DFT (r2SCAN) gives an O atom (bonded to 2 In and 2 Zn; 3.37 Å from the defect) at an O vacancy (charge +2; the missing O was bonded to 2 In and 1 Zn; nearest metals Zn at 2.0 Å, In at 2.1 Å, In at 2.3 Å, Zn at 2.7 Å and Zn at 3.1 Å) in InGaZnO4 (amorphous) (remark: such values missed their lab check; a learned potential made the glass) a ¹⁷O quadrupole coupling C_Q (eQV_zz/h) of 3.29 MHz and a quadrupolar asymmetry of 0.51.